Formula  Space group  System  Functional  Remark  Result
Si<sub>4</sub>C<sub>3</sub>Ge  Pmm2  +2% biaxial strain parallel to (001), zero out-of-plane strain  r2SCAN+SOC  doubtful  strain-induced change in total energy 11.46 meV per atom
ordered Sn<sub>0.125</sub>Si<sub>0.875</sub>  I-42m  -1% equibiaxial strain in (001)  GFN1-xTB (tight binding)  -  strain-induced change in total energy 1.788 meV per atom; average in-plane stress (σ<sub>xx</sub> + σ<sub>yy</sub>)/2 (tensile > 0) -1.265 GPa
half-Heusler PdScSb  -  +0.5% equibiaxial strain in (001)  r²SCAN  -  strain-induced change in total energy 0.507 meV per atom; average in-plane stress (σ<sub>xx</sub> + σ<sub>yy</sub>)/2 (tensile > 0) 0.792 GPa
3R-MoS2  R3m  -0.8% biaxial strain in the (0001) plane  rev-vdW-DF2  -  strain-induced change in total energy 1.980 meV per atom; average in-plane stress (σ<sub>xx</sub> + σ<sub>yy</sub>)/2 (tensile > 0) -2.226 GPa
AlGaPAs  R3m  under uniaxial strain of -3% in the [0001] direction, other dimensions fixed  rSCAN  -  strain-induced change in total energy 10.66 meV per atom; σ (uniaxial, tension positive) -5.321 GPa
AlBN<sub>2</sub>  Pmc2<sub>1</sub>  -1.2% equibiaxial strain in (100)  PET-OMat-S (machine-learned potential)  -  strain-induced change in total energy 4.757 meV per atom; average in-plane stress (σ<sub>xx</sub> + σ<sub>yy</sub>)/2 (tensile > 0) -7.811 GPa
WPt2  Immm  -1.5% uniaxial strain along [100]  PET-OMAD-S (machine-learned potential)  -  strain-induced change in total energy 3.906 meV per atom; σ (uniaxial, tension positive) -5.854 GPa
wurtzite zinc telluride  P6<sub>3</sub>mc  +3% equibiaxial strain in (11-20)  bond-order (force field)  -  strain-induced change in total energy 13.24 meV per atom; average in-plane stress (σ<sub>xx</sub> + σ<sub>yy</sub>)/2 (tensile > 0) 2.480 GPa
Ti<sub>2</sub>Na<sub>2</sub>RbCsO<sub>6</sub>  Amm2  under uniaxial strain of +3.6% in the [100] direction, other dimensions fixed  r2SCAN+D3(BJ)  -  strain-induced change in total energy 13.40 meV per atom; σ (uniaxial, tension positive) 7.684 GPa
ZnBa<sub>2</sub>H<sub>6</sub>  P-3m1  +1.2% equibiaxial strain in (0001)  r2SCAN+D4  -  strain-induced change in total energy 1.345 meV per atom; average in-plane stress (σ<sub>xx</sub> + σ<sub>yy</sub>)/2 (tensile > 0) 1.346 GPa
delafossite CuLaO<sub>2</sub>  R-3m  under uniaxial strain of +3% in the [11-20] direction, other dimensions fixed  r²SCAN  -  strain-induced change in total energy 7.865 meV per atom; σ (uniaxial, tension positive) 4.519 GPa
ordered AlSb<sub>0.6</sub>As<sub>0.4</sub>  Cm  +0.75% equibiaxial strain in (001)  PBEsol  -  strain-induced change in total energy 0.957 meV per atom; average in-plane stress (σ<sub>xx</sub> + σ<sub>yy</sub>)/2 (tensile > 0) 0.767 GPa
Y<sub>2</sub>SiMoO<sub>8</sub>  I-4  +2.4% equibiaxial strain in (001)  r²SCAN  -  strain-induced change in total energy 13.15 meV per atom; average in-plane stress (σ<sub>xx</sub> + σ<sub>yy</sub>)/2 (tensile > 0) 7.243 GPa
wurtzite cadmium sulphide  -  under uniaxial strain of +3% in the [0001] direction, other dimensions fixed  optB88-vdW  -  strain-induced change in total energy 5.538 meV per atom; σ (uniaxial, tension positive) 2.571 GPa
Sn<sub>2</sub>LiI<sub>5</sub>  C2  uniaxial strain ε = -1% along [100]  PET-OMAD-S+D3(BJ) (machine-learned potential)  -  strain-induced change in total energy 0.264 meV per atom; σ (uniaxial, tension positive) -0.247 GPa
ilmenite-type calcium tin oxide  -  +2% equibiaxial strain in (0001)  r²SCAN  -  strain-induced change in total energy 10.14 meV per atom; average in-plane stress (σ<sub>xx</sub> + σ<sub>yy</sub>)/2 (tensile > 0) 5.988 GPa
half-Heusler titanium cobalt antimonide  F-43m  uniaxial strain ε = -1% along [110]  optB88-vdW  -  strain-induced change in total energy 0.980 meV per atom; σ (uniaxial, tension positive) -1.806 GPa
cubic antiperovskite SnSr<sub>3</sub>O  -  uniaxial strain ε = -1.6% along [001]  HSE06  -  strain-induced change in total energy 2.788 meV per atom; σ (uniaxial, tension positive) -2.139 GPa
Zn<sub>2</sub>HgCd<sub>3</sub>Te<sub>6</sub>  Cm  +1% equibiaxial strain in (100)  PBEsol  -  strain-induced change in total energy 0.920 meV per atom; average in-plane stress (σ<sub>xx</sub> + σ<sub>yy</sub>)/2 (tensile > 0) 0.457 GPa
Zn<sub>4</sub>CdS<sub>3</sub>Te<sub>2</sub>  R3m  +1.5% biaxial strain parallel to (11-20), zero out-of-plane strain  PBEsol  -  strain-induced change in total energy 4.568 meV per atom; average in-plane stress (σ<sub>xx</sub> + σ<sub>yy</sub>)/2 (tensile > 0) 1.998 GPa
MgSrBaB<sub>2</sub>S<sub>6</sub>  Cm  +1% equibiaxial strain in (100)  PBEsol  -  strain-induced change in total energy 1.446 meV per atom; average in-plane stress (σ<sub>xx</sub> + σ<sub>yy</sub>)/2 (tensile > 0) 1.075 GPa
Al8P5Sb3  Pm  +1.5% biaxial strain in the (010) plane  MACE-MPA-0+D3(BJ) (machine-learned potential)  -  strain-induced change in total energy 4.409 meV per atom; average in-plane stress (σ<sub>xx</sub> + σ<sub>yy</sub>)/2 (tensile > 0) 2.030 GPa
Ag<sub>2</sub>BeGeTe<sub>3</sub>Se  P1  +3% equibiaxial strain in (001)  r²SCAN  -  strain-induced change in total energy 7.257 meV per atom; average in-plane stress (σ<sub>xx</sub> + σ<sub>yy</sub>)/2 (tensile > 0) 1.376 GPa
ZnCd<sub>3</sub>S<sub>3</sub>Te  Pm  +1% equibiaxial strain in (010)  Stillinger-Weber (force field)  -  strain-induced change in total energy 1.984 meV per atom; average in-plane stress (σ<sub>xx</sub> + σ<sub>yy</sub>)/2 (tensile > 0) 1.224 GPa
LiSb<sub>3</sub>O<sub>4</sub>Cl<sub>2</sub>  Amm2  +1% equibiaxial strain in (100)  r2SCAN+rVV10  -  strain-induced change in total energy 1.523 meV per atom; average in-plane stress (σ<sub>xx</sub> + σ<sub>yy</sub>)/2 (tensile > 0) 1.479 GPa
gamma′-AlPt<sub>3</sub>  -  under uniaxial strain of -2.25% in the [111] direction, other dimensions fixed  MEAM (force field)  -  strain-induced change in total energy 9.851 meV per atom; σ (uniaxial, tension positive) -10.07 GPa
NbCsNa<sub>2</sub>O<sub>4</sub>  I-42m  -2% equibiaxial strain in (001)  vdW-DF3-opt2  -  strain-induced change in total energy 4.275 meV per atom; average in-plane stress (σ<sub>xx</sub> + σ<sub>yy</sub>)/2 (tensile > 0) -1.867 GPa
Al<sub>2</sub>BP<sub>3</sub>  P3m1  -1.5% biaxial strain parallel to (0001), zero out-of-plane strain  SevenNet-l3i5 (machine-learned potential)  -  strain-induced change in total energy 3.981 meV per atom; average in-plane stress (σ<sub>xx</sub> + σ<sub>yy</sub>)/2 (tensile > 0) -2.564 GPa
tetradymite-type Sb2SeTe2  R-3m  +6.75% shear strain between [1-100] and [0001]  optB88-vdW  -  strain-induced change in total energy 6.438 meV per atom; τ<sub>shear</sub> 0.725 GPa
ordered Sn<sub>0.25</sub>Si<sub>0.25</sub>Ge<sub>0.5</sub>  P3m1  uniaxial strain ε = +1.5% along [1-100]  PET-OMat-S (machine-learned potential)  -  strain-induced change in total energy 1.541 meV per atom; σ (uniaxial, tension positive) 1.284 GPa
HgCaCl<sub>2</sub>  R-3m  +1.12% shear deformation between [0001] and [11-20]  r2SCAN+SOC  -  strain-induced change in total energy 0.026 meV per atom; τ<sub>shear</sub> 0.023 GPa
GaInZn<sub>4</sub>O<sub>7</sub>  P6<sub>3</sub>/mmc  +2.4% biaxial strain parallel to (0001), zero out-of-plane strain  MACE-MPA-0 (machine-learned potential)  -  strain-induced change in total energy 13.00 meV per atom; average in-plane stress (σ<sub>xx</sub> + σ<sub>yy</sub>)/2 (tensile > 0) 6.657 GPa